| crystal | symmetry | case | method | result |
|---|---|---|---|---|
| AlGa2N2P | Imm2 | biaxial ε∥ = +1.6%, (001) plane | PBEsol | longest distance from P to its first shell of neighbours 2.323 Å; strain normal to the (001) plane -1.789 % |
| P | Amm2 | biaxial ε∥ = -1%, (001) plane | r²SCAN+D3(BJ) | longest distance from P to its first shell of neighbours 2.333 Å; strain normal to the (001) plane 0.692 % |
| Sr2Ru4Si2AsP | Amm2 | - | r²SCAN | longest distance from P to its first shell of neighbours 2.308 Å |
| As2Hg3In3PSe3 | Cm | biaxial ε∥ = +3%, (010) plane | r²SCAN | longest distance from P to its first shell of neighbours 2.613 Å; strain normal to the (010) plane -2.337 % |
| PS | C2/c | at a pressure of 3 GPa | HSE06+D3 | longest distance from P to its first shell of neighbours 2.317 Å; change in volume -18.81 % |
| Li3PSe4 | Pmn2_1 | at a pressure of 3 GPa | r²SCAN | longest distance from P to its first shell of neighbours 2.199 Å; change in volume -8.481 % |
| AsGa3InPSb2 | Pmm2 | ε_[001] = -3%, uniaxial | HSE06 | longest distance from P to its first shell of neighbours 2.558 Å; mean transverse strain 0.984 % |
| Al3InN3P | Pm | biaxial ε∥ = -0.75%, (001) plane | r²SCAN | longest distance from P to its first shell of neighbours 2.329 Å; strain normal to the (001) plane 0.533 % |